Simulation summary

Task: estimate the DFT-r2SCAN result for TaRu3 (P-6m2).
Answer: superconducting gap Δ 1.4 meV, relative spread of SC gap values 74 %, superconducting London penetration depth 47 nm, ξ 33 nm, Sommerfeld constant γ including the electron-phonon factor (1 + λ) 19 mJ/(K² mol of formula units) and spin-summed Fermi-level DOS 0.92 per eV per atom

Task: estimate the HSE06 + spin-orbit coupling result for electrons in the conduction band of In₂Te₃ (Imm2, no. 44).
Answer: maximum PF/τ at 300 K 14 ×10¹⁰ W/(m K² s), maximum PF/τ at 600 K 43 ×10¹⁰ W/(m K² s) and maximum PF/τ at 900 K 75 ×10¹⁰ W/(m K² s)

Q: What does HSE06 + spin-orbit coupling give for p-type conduction in olivine Mg₂SiO₄?
A: The Seebeck coefficient at 900 K and a carrier concentration of 1e+18 cm⁻³ is 751 μV/K, the Seebeck coefficient at 900 K and a carrier concentration of 1e+19 cm⁻³ is 552 μV/K, the Seebeck coefficient at 900 K and a carrier concentration of 1e+20 cm⁻³ is 355 μV/K and the Seebeck coefficient at 900 K and a carrier concentration of 1e+21 cm⁻³ is 165 μV/K.

Task: estimate the DFT-r2SCAN result for In₃CuBa (I4mm, no. 107).
Answer: resistivity ρ at 300 K 15.0 uOhm cm

Task: estimate the DFT-r2SCAN result for Zn₂OS (I4̄2d, no. 122) (absolute temperature 300 K).
Answer: lattice thermal conductivity κL of an individual 100 nm crystallite along the a axis 8.0 W m-1 K-1, κL ∥ b (within one 100 nm grain) 8.0 W m-1 K-1 and intragranular κ_lat along the c axis (grain size 100 nm) 8.7 W m-1 K-1

Q: What does r2SCAN + spin-orbit coupling give for holes in BaCaTe2 (R-3m)?
A: The Seebeck coefficient at 600 K and a carrier concentration of 1e+18 cm⁻³ is 549 μV/K, the Seebeck coefficient at 600 K and a carrier concentration of 1e+19 cm⁻³ is 354 μV/K, the Seebeck coefficient at 600 K and a carrier concentration of 1e+20 cm⁻³ is 177 μV/K and the Seebeck coefficient at 600 K and a carrier concentration of 1e+21 cm⁻³ is 60 μV/K.

Q: What does r2SCAN and r2SCAN+rVV10 give for NbCuK₂Se₄ (Fddd, no. 70)?
A: The high-frequency dielectric constant is 5.06, the lattice contribution to the permittivity ε_latt is 3.02, the n is 2.25, the linear birefringence is 0.400, the reflectivity below the band gap is 0.148 and the electronic polarisability is 31.2 Å³ per formula unit.

Task: estimate the DFT-HSE06 result for AgTbSe₂ (I4₁md, no. 109).
Answer: thermopower S (undoped, T = 900 K) -121 μV/K

Q: What does PBEsol + spin-orbit coupling give for Rh₂ThB₂C (I4/mmm, no. 139)?
A: The resistivity at 300 K with current parallel to a is 14 uOhm cm and the c-axis resistivity at 300 K is 11 uOhm cm.

Q: What does DFT-r2SCAN give for GaAg₂SbSe₄ (I4̄, no. 82)?
A: The refractive index for light polarized perpendicular to the c axis is 3.021 and the nc is 3.108.

Task: estimate the DFT-r2SCAN result for GePN3 (P21) (remark: signs depend on the cell's orientation).
Answer: EO coefficient r22 1.72 pm/V, EO coefficient r43 -1.35 pm/V, EO coefficient r12 -1.23 pm/V, EO coefficient r32 -0.99 pm/V, EO coefficient r63 0.53 pm/V and EO coefficient r61 -0.53 pm/V

Task: estimate the DFT-r2SCAN result for Zn₂MnBa₂As₂O₂ (I4/mmm, no. 139).
Answer: mean vibrational wavenumber of the Ba sublattice 101 1/cm, mean vibrational wavenumber of the Mn sublattice 181 1/cm, mean vibrational wavenumber of the Zn sublattice 128 1/cm, mean vibrational wavenumber of the As sublattice 151 1/cm and mean vibrational wavenumber of the O sublattice 291 1/cm

Q: What does DFT-r2SCAN give for zircon-type TbAsO₄?
A: The high-frequency dielectric constant is 3.36, the lattice contribution to the permittivity ε_latt is 5.79, the n is 1.83, the linear birefringence is 0.114, the reflectivity below the band gap is 0.086 and the electronic polarisability is 8.34 Å³ per formula unit.

Task: estimate the DFT-r2SCAN result for Ba2SrRuO6 (I4/m) (at 300 K).
Answer: median heat-carrier MFP 1.3 nm, median group speed of heat-conducting phonon modes 1.9 km s⁻¹ and median lifetime of heat-carrying phonons 0.80 ps

Q: What does HSE06 + spin-orbit coupling give for SnIn₅Sb₃Te (P1, no. 1)?
A: The conductivity-to-relaxation-time ratio (undoped, most conductive direction, 300 K) is 0.088 ×10¹⁸ per Ω m s, the conductivity-to-relaxation-time ratio (undoped, most conductive direction, 600 K) is 0.58 ×10¹⁸ per Ω m s, the conductivity-to-relaxation-time ratio (undoped, most conductive direction, 900 K) is 1.3 ×10¹⁸ per Ω m s, the undoped σ/τ along the second-best conducting axis at 300 K is 0.085 ×10¹⁸ per Ω m s, the undoped σ/τ along the second-best conducting axis at 600 K is 0.55 ×10¹⁸ per Ω m s and the undoped σ/τ along the second-best conducting axis at 900 K is 1.2 ×10¹⁸ per Ω m s.

Task: estimate the HSE06 + spin-orbit coupling result for electrons in Ge3SiO8 (P3221).
Answer: maximum PF/τ at 300 K 2.8 ×10¹⁰ W/(m K² s), maximum PF/τ at 600 K 7.7 ×10¹⁰ W/(m K² s) and maximum PF/τ at 900 K 14 ×10¹⁰ W/(m K² s)